First-principles data

Formula  Space group  Method  Remark  Result
Ba4Te2I3  Immm  r2SCAN meta-GGA  -  bulk modulus 19 GPa
tetragonal CdSnP2 (110) contacted by cubic ScPt (110)  -  r2SCAN+rVV10 with HSE06 band edges  this method failed a lab check: a barrier's change between two metals on one substrate  electron barrier 0.0196 eV; hole barrier 1.18 eV
hexagonal MoTe2 (0001)/rhombohedral KLaO2 (0001)  -  r2SCAN+rVV10  -  work of separation 0.309 J/m²; shortest distance across 3.70 Å; interface dipole 2.59 eV
film of cubic GaAs (110) on cubic BP (110)  -  r2SCAN+rVV10 with HSE06 band edges  -  valence offset (film less substrate) 0.0152 eV; conduction offset (film less substrate) -0.629 eV